DFT results

compound & symmetry & system & functional & remark & result \\
\hline
MnPt$_2$Cu$_6$ & C2/m & (001) face, 11.1 Å thick film & HSE06 & not the ground state & electronic DOS in a window of about ±0.2 eV centered on the Fermi energy 0.219 states/eV per atom; spin polarization ratio near the Fermi energy -3.78 %; largest on-site spin moment 4.263 μ_B \\
VMn$_2$Al$_5$ & I4/mmm & (100) face, 7.6 Å thick film & PBEsol & - & electronic DOS in a window of about ±0.2 eV centered on the Fermi energy 0.577 states/eV per atom; spin polarization ratio near the Fermi energy -16.67 %; largest on-site spin moment 2.962 μ_B \\
LaPtGe$_3$ & P2/m & - & r2SCAN+SOC & doubtful & electronic DOS in a window of about ±0.2 eV centered on the Fermi energy 0.314 states/eV per atom \\
YB & Cmcm & (100) face, 8.8 Å thick film & HISS & - & electronic DOS in a window of about ±0.2 eV centered on the Fermi energy 0.490 states/eV per atom \\
Nb$_2$Au & - & (100) thin film, ≈8-Å-thick layer & r2SCAN & doubtful: the average over energy may be far from the value at the Fermi level itself, and can even change the other way & electronic DOS in a window of about ±0.2 eV centered on the Fermi energy 0.690 states/eV per atom \\
TiVO$_4$ & Pmma & (001) face, 9.4 Å thick film & r2SCAN & - & electronic DOS in a window of about ±0.2 eV centered on the Fermi energy 0.306 states/eV per atom; spin polarization ratio near the Fermi energy 100 %; largest on-site spin moment 0.922 μ_B \\
PtPd$_2$Cu & Cmcm & (001) face, 9.6 Å thick film & PBEsol & doubtful & electronic DOS in a window of about ±0.2 eV centered on the Fermi energy 1.440 states/eV per atom \\
LaNi$_2$Zn$_5$ & - & (010) thin film, thickness: approx. 7 Å, indexing: ordered cell, substitution: Cd for outermost Zn & optB88-vdW & doubtful & electronic DOS in a window of about ±0.2 eV centered on the Fermi energy 0.589 states/eV per atom \\
CaCo$_2$B$_2$N & I4/mmm & - & r2SCAN+rVV10 & - & electronic DOS in a window of about ±0.2 eV centered on the Fermi energy 0.474 states/eV per atom; spin polarization ratio near the Fermi energy -67.82 %; largest on-site spin moment 0.638 μ_B \\
MgV2Ir3 & P4/mmm & (101) surface, 8.2 Å film & PBEsol & - & electronic DOS in a window of about ±0.2 eV centered on the Fermi energy 0.881 states/eV per atom \\
YCuPb & P6$_3$mc & - & r2SCAN+rVV10 & - & electronic DOS in a window of about ±0.2 eV centered on the Fermi energy 0.144 states/eV per atom \\
Mn2Ga3 & P4/m & (110) surface, 8.5 Å film & HISS & doubtful & electronic DOS in a window of about ±0.2 eV centered on the Fermi energy 0.304 states/eV per atom; spin polarization ratio near the Fermi energy -2.94 % \\